Formula; Space group; Functional; Average volume per atom [A^3/atom]
Cu2Ir; C2/m; vdW-DF3-opt2; 12.6
In8TaHf3; I4/mmm; MACE-MPA-0 (machine-learned potential); 23.0